DFT results

reaction Rh(cod)Cp(g) + 13/2 N2H4(g) → Rh(s) + 13 HCN(g) + 15 H2(g), cod: 1,5-cyclooctadiene / rev-vdW-DF2 (remark: this method missed its lab check, putting depositions too far uphill) / electronic reaction energy 15.48 eV / reaction free energy with each gas at 1 bar (200 °C) -2.65 eV / reaction free energy with each gas at 1 bar (300 °C) -5.56 eV / reaction free energy with each gas at 1 bar (400 °C) -8.52 eV
reaction Ru(cod)(CO)3(g) + 2 H2(g) → Ru(s) + 4 C2H4(g) + 3 CO(g), cod: 1,5-cyclooctadiene / r2SCAN+rVV10//rev-vdW-DF2 (remark: this method missed its lab check, putting depositions too far uphill) / electronic reaction energy 4.02 eV / reaction free energy with each gas at 1 bar (200 °C) 0.48 eV / reaction free energy with each gas at 1 bar (300 °C) -0.24 eV / reaction free energy with each gas at 1 bar (400 °C) -0.94 eV
reaction Mo(CH2CHCH2)Cp(CO)2(g) + 3 CH3CH2OH(g) → Mo(s) + 8/3 CH3CHCH2(g) + 3 CH3CHO(g) + 2 CO(g) / RPBE//rev-vdW-DF2 (remark: this method missed its lab check, putting depositions too far uphill) / electronic reaction energy 2.14 eV / reaction free energy with each gas at 1 bar (200 °C) -1.36 eV / reaction free energy with each gas at 1 bar (300 °C) -2.01 eV / reaction free energy with each gas at 1 bar (400 °C) -2.64 eV
reaction IrCp(CO)2(g) + 23/4 O2(g) → Ir(s) + 5 CO2(g) + 2 CO(g) + H2(g) + 3/2 H2O(g) / r2SCAN+rVV10//rev-vdW-DF2 (remark: this method missed its lab check, putting depositions too far uphill) / electronic reaction energy -22.42 eV / reaction free energy with each gas at 1 bar (200 °C) -24.12 eV / reaction free energy with each gas at 1 bar (300 °C) -24.45 eV / reaction free energy with each gas at 1 bar (400 °C) -24.79 eV
reaction NbBr5(g) + 2 SiHCl3(g) + 9/2 H2(g) → NbSi2(s) + 5 HBr(g) + 6 HCl(g) / RPBE//rev-vdW-DF2 (remark: this method missed its lab check, putting depositions too far uphill) / electronic reaction energy 6.11 eV / reaction free energy with each gas at 1 bar (200 °C) 3.64 eV / reaction free energy with each gas at 1 bar (300 °C) 3.14 eV / reaction free energy with each gas at 1 bar (400 °C) 2.66 eV